{"formula": "the reaction CCHCH2CCCHCHC* + O* → CCHCHCCCH2CC* + OH* on Ir(211)", "xc": "RPBE//rev-vdW-DF2", "remark": "not checked against measurements", "reaction energy (each species adsorbed separately) [eV]": -0.22}
{"formula": "reaction Al(N(CH3)2)(EtCp)* → Al(EtCp)* + N(CH3)2* on Al/Ni-terminated NiAl(110)", "xc": "optB88-vdW//rev-vdW-DF2", "remark": "this method puts whole depositions too far uphill", "reaction energy (each species adsorbed separately) [eV]": 0.43}
{"formula": "formation of Ta(NH)* and (CH3)3CN* from Ta((CH3)3CN)(NH)* on the N-terminated (10-11) facet of ε-phase TaN", "xc": "optB88-vdW//rev-vdW-DF2", "remark": "this method puts whole depositions too far uphill", "reaction energy (each species adsorbed separately) [eV]": -0.10}
{"formula": "amorphous Si3N4 with surface densities of 4.3 NH2 and 4.3 NH per nm²", "case": "reaction [C2H3O2]* + MoO2Br2 → Br* + [C2H3O2]MoO2Br at a full inhibitor layer of acetic acid (bound by AcOH + NH2* → C2H3O2* + NH3; 4.3 per nm²), 1.16 nm² cell", "xc": "optB88-vdW//r2SCAN+rVV10", "remark": "not checked against measurements; its edge-sharing tetrahedra may be unusually reactive; one patch of a glass that a learned potential made; the slab has a lower form", "reaction energy (from the separated reactants to the adsorbed products) [eV]": 0.02}